Simulation summary

bare Mo(110) slab, surface Mo atom (bonded to 10 Mo, and to Si of the adsorbate; 0.1 Å above the adsorbate-free surface's top heavy atom) beside reacted SiI4 (split into Si (on Mo) and 4 × I (on Mo)), adsorbed at an areal density of 0.89/nm² by RPBE ΔSCF on r2SCAN+rVV10 geometries (remark: its lab check passed, but had no case like this; other products may be lower) -> Mo 3d5/2 binding energy (referenced to the Fermi level, calibrated to one measured line) 227.77 eV, XPS chemical shift of Mo 3d5/2 from the substrate component -0.12 eV